Simulation summary

compound; space group; case; theory; remark; magnetic moment [μB/atom]
Ti5Co4Al; P4/mmm; (110)-oriented surface, 6.1 Å thick layer; DFT (r2SCAN); doubtful; 0.09
MoCr3Rh4; I4/mmm; -; WC; not the ground state; 0.07
MnGa3; Fmmm; -; hybrid DFT (HSE06); -; 1.00
TbIr2B2; Fddd; -; hybrid DFT (HSE06); -; 1.25
Ca2MnI6; R-3; -; BEEF-vdW; -; 0.56
TaRuFeAl; F-43m; (110)-oriented surface, 4.2 Å thick layer; hybrid DFT (HSE06); -; 0.33
ScRu2CoGa4; R-3m; (11-20)-oriented surface, 4.2 Å thick layer; hybrid DFT (HSE06); -; 0.24
U2SbN2; P-3m1; -; DFT (r2SCAN); -; 0.64